Computed values

r2SCAN+rVV10 run on SnGeSeTe (space group No. 160), +2% uniaxial strain along [0001] finished: V/N = 27.6 Å³ per atom
DFT (PBEsol) run on ZrTiSn2Se2 (space group No. 99), at 4 GPa finished: DOS near E_F (about ±0.2 eV) = 0.390 states/eV per atom
DFT (PBEsol) run on CrNi8 (space group I4/mmm) finished: V/N = 10.4 Å³ per atom
vdW-DF-cx run on ZrIr2Au (space group No. 123) finished: formation enthalpy = -0.58 eV atom⁻¹
DFT (PBEsol) run on La2CdZnP2O2 (space group No. 115), on the lattice of La2CdZnAs2O2 finished: G_Hill = 31.17 GPa, Hill Young's modulus E_H = 80.15 GPa, single-crystal elastic constant C11 = 148.7 GPa, single-crystal elastic constant C12 = 31.93 GPa, single-crystal elastic constant C13 = 33.55 GPa
DFT (PBEsol) run on BaBi2 (space group No. 11) finished: DOS near E_F (about ±0.2 eV) = 0.264 states/eV per atom, G_Hill = 18.30 GPa, Hill Young's modulus E_H = 45.76 GPa, Poisson's ratio (Voigt–Reuss–Hill average) = 0.250, speed of sound (longitudinal, polycrystalline) = 2.533 km s⁻¹, polycrystalline shear wave velocity = 1.462 km s⁻¹
PBEsol+DMFT run on Mn4TaNbO9 (space group No. 158) finished: long-time d-shell moment in the paramagnet (maximum over sites) = 4.832 Bohr magnetons, instantaneous d-shell moment (maximum over sites) = 4.849 Bohr magnetons
r2SCAN meta-GGA run on W2VCr2N5 (space group No. 160) (remark: doubtful: it includes the strain energy of another functional's geometry) finished: formation enthalpy = -0.53 eV atom⁻¹